Simulation summary

Compound; Space group; Case; Theory; Result
hexagonal RuLa; P63/mmc; (11-20) slab, 4.9 Å thick film; HISS; calculated band gap 0.00 eV
Pt2Sc3; -; thin (10-10)-oriented layer, film thickness ~12 Å; HSE06 hybrid DFT; calculated band gap 0.00 eV
PbCuY; -; thin (10-10)-oriented layer, film thickness ~8 Å; DFT (PBEsol); "lattice constant a 4.547 Å; lattice constant b 7.273 Å; mean distance to the nearest neighbour 2.766 Å; height between the outermost atoms 6.946 Å"
Sr2ZnSi2O7; P-421m; B substituting for Si, 1 in 8; DD-r2SCANH; "calculated gap between filled and empty levels 4.846 eV; net spin moment of the cell 1 μB; largest spin moment on one atom 0.658 μB"
monoclinic Al3InAsSb3; Cm; (010) slab, 10.8 Å thick film; HSEsol; calculated smallest direct gap 1.444 eV
monoclinic AgNaF2; C2/m; (100) slab, 10.9 Å thick film; DFT-LDA; ionization potential 6.23 eV
tetragonal AlGaSrSe4; P4/nbm; (100) slab, 7.7 Å thick film; DFT (PBEsol); ionization potential 6.11 eV
tetragonal Zn2Pd3Ti; P4/mmm; (110) slab, 8.1 Å thick film; HSE03; net moment 0.21 μB per atom